Ag2ScGaSSe3 (space group P1) | PBE0 | theoretical lowest direct bandgap 3.290 eV
SrIn2I4 (space group C2/m) | r2SCAN | wavenumber of the lowest-lying optical phonon at the Brillouin zone centre (negative if imaginary) 24.93 1/cm | direction-averaged optical dielectric constant 4.604 | zero-frequency electronic refractive index (directional average) 2.146
TaNbMo8 (space group Cmmm) | PET-OMat-S (machine-learned potential) | mean atomic volume 16.2 A^3/atom
CuPdP (space group P4/nmm) | r²SCAN+rVV10 | mean atomic volume 13.5 A^3/atom